Simulation summary

PBEsol + transition-state theory with r²SCAN vibrations gives Ta2Si (space group I4/mcm) (Ta-rich by 0.2 at.%) (remark: the same calculation in r2SCAN missed its lab check on diffusion in compounds; a lower path may exist) an Arrhenius activation energy of the basal-plane mass-transport diffusion coefficient of Ta (not the tracer coefficient) at 300 °C of 5.53 eV, a common logarithm of the basal-plane net-transport diffusivity (not the tracer value) of tantalum in cm²/s at 100 °C of -75.3, a common logarithm of the basal-plane net-transport diffusivity (not the tracer value) of tantalum in cm²/s at 300 °C of -49.2 and a common logarithm of the basal-plane net-transport diffusivity (not the tracer value) of tantalum in cm²/s at 400 °C of -42.0.